Within MACE-MPA-0 (machine-learned potential), NiCu6 (space group C2/m) is found to have a bulk modulus of 138 GPa. Ag4Hf2Se5S (space group Pm) was studied in PET-OMat-S (machine-learned potential), where its bulk modulus equals 31 GPa. Within MACE-MPA-0 (machine-learned potential), Cu$_2$RhCo$_4$Ni (space group No. 123) is found to have a bulk modulus of 183 GPa. Ta4Ru2NiAl9 (space group P4mm) was studied in PET-OMat-S (machine-learned potential), where its bulk modulus equals 150 GPa. PtZn$_3$ (space group No. 139) was studied in vdW-DF-cx, where its bulk modulus equals 157 GPa. Cr$_2$TiNbN$_4$ (space group No. 8) was studied in PET-OMat-S (machine-learned potential), where its bulk modulus equals 229 GPa. GdCoGe$_3$ (space group No. 65) was studied in DFT-PBEsol, where its bulk modulus equals 109 GPa. Within DFT-HSE06, Mg4PtCu3 (space group P4/mmm) is found to have a bulk modulus of 78 GPa. Within DFT-PBEsol, Ba$_6$NiCu (space group No. 163) is found to have a bulk modulus of 13 GPa. Ta$_2$CrMn (space group No. 225) was studied in DFT-r2SCAN, where its bulk modulus equals 243 GPa. Within MACE-MPA-0 (machine-learned potential), LaLuAl$_2$O$_6$ (space group No. 164) is found to have a bulk modulus of 151 GPa. Within MACE-MPA-0 (machine-learned potential), Fe$_4$CoGe$_2$ (space group No. 166) is found to have a bulk modulus of 147 GPa. Within MACE-MPA-0 (machine-learned potential), V$_4$Mo$_3$ (space group No. 166) is found to have a bulk modulus of 256 GPa. Within DFT-PBEsol, copper(I) tetrabromoaluminate (CuAlBr$_4$) (space group No. 82) is found to have a bulk modulus of 9 GPa. Within MACE-MPA-0 (machine-learned potential), ScNbCoZn (space group No. 99) is found to have a bulk modulus of 118 GPa. MgZrPd2 (space group P63/mmc) was studied in DFT-HSE06, where its bulk modulus equals 127 GPa.